Simulation summary

Within BLYP, ilmenite NiTiO3 [R-3] (remark: the highest polar mode's) is found to have a νTO(Γ) of 624 cm⁻¹. Within HSE06, 3R-copper indium oxide (remark: the highest polar mode's) is found to have a νTO(Γ) of 611 cm⁻¹. PbF2 [Fm-3m] was studied in revPBE+D3, where its νTO(Γ) equals 98.6 cm⁻¹. Measurements on it find a zone-centre TO phonon of 102 cm⁻¹ (fluorite, 298 K). InSb (indium(III) antimonide) was studied in vdW-DF2, where its νTO(Γ) equals 147 cm⁻¹. Measurements on InSb (F-43m) find a zone-centre TO phonon of 177.6 cm⁻¹ (single crystal, 298 K, from single-oscillator fit to reststrahlen band, infrared reflectivity). tetragonal bismuth chloride oxide [P4/nmm, tetragonal] was studied in B3LYP (remark: it relaxed far from the starting structure; the highest polar mode's), where its νTO(Γ) equals 503 cm⁻¹. MgO (magnesia) was studied in rVV10, where its νTO(Γ) equals 369 cm⁻¹. As measured, it has a zone-centre TO phonon of 393 cm⁻¹ (rocksalt). Within r²SCAN+D3, spinel ZFO [Fd3̄m, cubic] (remark: the highest polar mode's) is found to have a νTO(Γ) of 515 cm⁻¹. CsCl-type TlBr [Pm-3m] was studied in r²SCAN+D4, where its νTO(Γ) equals 34.6 cm⁻¹. Measurements on it find a zone-centre TO phonon of 43 cm⁻¹ (infrared reflectivity oscillator fit). Within revPBE, cubic zirconium dioxide is found to have a νTO(Γ) of 203 cm⁻¹. Experiment gives ZrO2 (Fm-3m) a zone-centre TO phonon of 354 cm⁻¹ (fluorite). Cu3N [Pm-3m] was studied in PBEsol (remark: the highest polar mode's), where its νTO(Γ) equals 672 cm⁻¹. anosovite-type tantalum(V) nitride was studied in BLYP (remark: the highest polar mode's), where its νTO(Γ) equals 803 cm⁻¹. Within r²SCAN+D3, tetragonal Ca₁₂Al₁₄O₃₃ (C12A7) [I4̄, tetragonal] (remark: the highest polar mode's) is found to have a νTO(Γ) of 942 cm⁻¹. cubic YbTe (ytterbium monotelluride) [Fm3̄m, cubic] was studied in PET-OMat, harmonic, on a structure that the potential relaxed and DFT didn't, where its νTO(Γ) equals 146 cm⁻¹. As measured, it has a zone-centre TO phonon of 98 cm⁻¹ (IR). BN [F-43m] was studied in PBE, where its νTO(Γ) equals 1027 cm⁻¹. In experiments on BN (F-43m), the zone-centre TO phonon is 130.9 meV (zincblende). Within PBE, rock-salt SrSe [Fm-3m] is found to have a νTO(Γ) of 127 cm⁻¹. Experiment gives SrSe (Fm-3m) a zone-centre TO phonon of 141 cm⁻¹. delafossite LaCuO₂ [R3̄m, rhombohedral] was studied in HSE06+D3 (remark: the highest polar mode's), where its νTO(Γ) equals 631 cm⁻¹. inverse spinel NFO [Imma, orthorhombic] was studied in r²SCAN+D3 (remark: D3 may have made this false; the highest polar mode's), where its νTO(Γ) equals 671 cm⁻¹. Within LDA, rutile magnesium fluoride (remark: the highest polar mode's) is found to have a νTO(Γ) of 478 cm⁻¹. zinc-blende aluminium phosphide was studied in vdW-DF-cx, where its νTO(Γ) equals 434 cm⁻¹. In the lab, it shows a zone-centre TO phonon of 439 cm⁻¹ (sphalerite, 298 K). rock-salt RbF [Fm-3m] was studied in optB88-vdW, where its νTO(Γ) equals 162 cm⁻¹. When it is measured, the zone-centre TO phonon is 154 cm⁻¹ (table mostly at 300 K). Within r²SCAN0, beta-manganese(II) sulfide [F4̄3m, cubic] is found to have a νTO(Γ) of 283 cm⁻¹. rock-salt lithium hydride was studied in revPBE, where its νTO(Γ) equals 554 cm⁻¹. Experimentally, it has a zone-centre TO phonon of 590 cm⁻¹ (NaCl type, infrared reflectivity oscillator fit). α-tin [Fd3̄m, cubic] was studied in PBE+D3, where its νTO(Γ) equals 180 cm⁻¹ and its longitudinal-optical (LO) phonon frequency at the Brillouin zone center equals 180 cm⁻¹. When it is measured, the zone-centre TO phonon is 6 THz (α (diamond type)) and the zone-centre LO phonon is 197 cm⁻¹ (α-Sn, diamond structure, degenerate with TO). Within HSE06+D3, rock-salt sodium fluoride is found to have a νTO(Γ) of 274 cm⁻¹. Experiment gives it a zone-centre TO phonon of 246 cm⁻¹ (far-infrared spectroscopy).